DFT results

When Al on Zr's site next to Ta on Zr's site in monoclinic ZrO2 (space group P21/c) (charge +1, spin 1/2, about C1 symmetry, nucleus: Zr with 7 O at 2.04 to 2.31 Å, 2.31 Å from the atom with the most spin) is calculated with DD-PBE0 on HSE06 geometries (remark: a lower, rearranged state exists; the isotropic part is numerically unsure by about 3 MHz; the isotropic part lacks core polarization), the ⁹¹Zr isotropic hyperfine coupling constant is 9.08 MHz.